Computed values

tetragonal calcium nickel germanide CaNiGe (I4$_1$md, no. 109)
functional: DFT-r2SCAN
reflectance (λ = 450 nm): 50 %
reflectance (λ = 550 nm): 55 %
reflectance (λ = 633 nm): 55 %
reflectance (λ = 650 nm): 54 %

SrMg2In3 (Cmcm)
functional: DFT-r2SCAN
reflectance (λ = 450 nm): 69 %
reflectance (λ = 550 nm): 69 %
reflectance (λ = 633 nm): 69 %
reflectance (λ = 650 nm): 69 %

La8Al2Sn (Immm)
functional: DFT-r2SCAN
reflectance (λ = 450 nm): 61 %
reflectance (λ = 550 nm): 62 %
reflectance (λ = 633 nm): 63 %
reflectance (λ = 650 nm): 64 %

monoclinic hafnium tantalum telluride Hf$_2$TaTe$_6$ (C2/m, no. 12)
functional: r2SCAN+rVV10
reflectance (λ = 450 nm): 27 %
reflectance (λ = 550 nm): 24 %
reflectance (λ = 633 nm): 40 %
reflectance (λ = 650 nm): 43 %

rhombohedral Sr-Mg-Pd-Zn compound SrMgPdZn (R3m, no. 160)
functional: DFT-r2SCAN
reflectance (λ = 450 nm): 58 %
reflectance (λ = 550 nm): 66 %
reflectance (λ = 633 nm): 70 %
reflectance (λ = 650 nm): 71 %

tetragonal Mg-Ag-In compound Mg$_4$Ag$_{15}$In (P4/mmm, no. 123)
functional: DFT-r2SCAN
reflectance (λ = 450 nm): 59 %
reflectance (λ = 550 nm): 78 %
reflectance (λ = 633 nm): 91 %
reflectance (λ = 650 nm): 92 %

tetragonal calcium rhodium palladium arsenide Ca$_2$RhPd$_3$As$_4$ (P$\bar{4}$m2, no. 115)
functional: DFT-r2SCAN
reflectance (λ = 450 nm): 31 %
reflectance (λ = 550 nm): 50 %
reflectance (λ = 633 nm): 63 %
reflectance (λ = 650 nm): 64 %

tetragonal barium scandium platinum arsenide Ba$_2$ScPt$_7$As$_3$ (I$\bar{4}$m2, no. 119)
functional: DFT-r2SCAN
reflectance (λ = 450 nm): 45 %
reflectance (λ = 550 nm): 45 %
reflectance (λ = 633 nm): 53 %
reflectance (λ = 650 nm): 54 %

orthorhombic Ca-La-Ir compound CaLa$_3$Ir$_2$ (Ibam, no. 72)
functional: DFT-r2SCAN
reflectance (λ = 450 nm): 39 %
reflectance (λ = 550 nm): 35 %
reflectance (λ = 633 nm): 45 %
reflectance (λ = 650 nm): 48 %

hexagonal Sr-Ir compound SrIr (P6$_3$/mmc, no. 194)
functional: r2SCAN+rVV10
reflectance (λ = 450 nm): 36 %
reflectance (λ = 550 nm): 35 %
reflectance (λ = 633 nm): 41 %
reflectance (λ = 650 nm): 40 %

Ta2VSi6 (C222)
functional: DFT-r2SCAN
reflectance (λ = 450 nm): 50 %
reflectance (λ = 550 nm): 53 %
reflectance (λ = 633 nm): 49 %
reflectance (λ = 650 nm): 49 %

Ni2TiGa (P63/mmc)
functional: DFT-r2SCAN
reflectance (λ = 450 nm): 53 %
reflectance (λ = 550 nm): 57 %
reflectance (λ = 633 nm): 55 %
reflectance (λ = 650 nm): 54 %